Calculated properties

r2SCAN with semicore states run on amorphous indium gallium zinc oxide with an atomic ratio of In:Ga:Zn = 2:1:1, O atom (bonded to 1 In, 1 Ga and 1 Zn at 1.82 to 2.04 Å), defect-free, quenched sample 7 (remark: such values missed their lab check; a learned potential made the glass) finished: ¹⁷O quadrupolar coupling constant C_Q = 4.64 MHz